Simulation summary

FrPtF$_{6}$ (space group R$\bar{3}$m) by PBEsol => elastic constant C33 15.69 GPa, elastic constant C44 4.58 GPa, Poisson's ratio (Hill average) 0.343, longitudinal speed of sound in a polycrystal 1.600 km/s, transverse speed of sound in a polycrystal 0.782 km/s, elastic Debye temperature 97.43 K
Hf$_{4}$InPtN$_{2}$ (space group P$\bar{6}$m2) by PBEsol => elastic constant C33 309.7 GPa, elastic constant C44 98.67 GPa, Poisson's ratio (Hill average) 0.288, longitudinal speed of sound in a polycrystal 4.621 km/s, transverse speed of sound in a polycrystal 2.521 km/s, elastic Debye temperature 334.4 K
MgLiAgTiSe$_{4}$ (space group I$\bar{4}$) by SOGGA => elastic constant C33 48.99 GPa, elastic constant C44 9.46 GPa, highest zone-centre vibration of the computed cell 340.4 cm⁻¹, Poisson's ratio (Hill average) 0.406, longitudinal speed of sound in a polycrystal 3.573 km/s, transverse speed of sound in a polycrystal 1.424 km/s
CrRh2 (space group P63/mmc) by PBEsol => elastic constant C33 529.2 GPa, elastic constant C44 112.0 GPa, Poisson's ratio (Hill average) 0.267, longitudinal speed of sound in a polycrystal 6.621 km/s, transverse speed of sound in a polycrystal 3.734 km/s, elastic Debye temperature 528.4 K